DFT results

formula; symmetry; case; method; remark; result
Ge8SSe2Te5; P1, No. 1; -; HSE; -; theoretical energy gap between occupied and unoccupied states 0.694 eV
Y3RhSi3; P-1; Bi substituting for Si (next to 1 Rh, 1 Si and 7 Y), 1 in 12; r2SCAN+SOC; -; density of states N(E) averaged over approximately EF ± 0.4 eV 0.518 states/eV per atom
AgPt3Ca4; R-3m, No. 166; -; MACE-MPA-0 (machine-learned potential); without LO-TO splitting; highest optical phonon frequency at Γ 207 cm⁻¹
Co4ZrGe6; I-42m, No. 121; (001) slab, 12.8 Å thick; N12; -; WF 4.6 eV
AlGaIn2As4; R3m, No. 160; neutral arsenic vacancy (VAs) (next to 3 Al and 1 Ga), supercell size: 32 atoms, reference: pure elements; GGA-PBEsol; -; ΔEf 3.5 eV
WV4Ti; F-43m, No. 216; substitutional chromium on the tungsten site (Cr_W), sublattice concentration 1/4; MGGAC; -; density of states N(E) averaged over approximately EF ± 0.4 eV 1.450 states/eV per atom
Ba2Sc2O5; P4/mmm; Y substituting for Sc, 1 in 8; DSH; -; "theoretical maximum gap around the Fermi energy 4.147 eV; theoretical energy gap between occupied and unoccupied states 4.147 eV"
silver tetrathioarsenate; Pmn21, No. 31; substitutional lithium on the arsenic site (LiAs), sublattice concentration 1/4; GGA-PBEsol; -; "unit cell dimension a 7.679 angstrom; lattice constant b 6.635 angstrom; c-axis lattice parameter 6.635 angstrom; average distance from the dopant site to its 4 nearest neighbors 2.314 angstrom; relative change in mean atomic volume -2.772 %"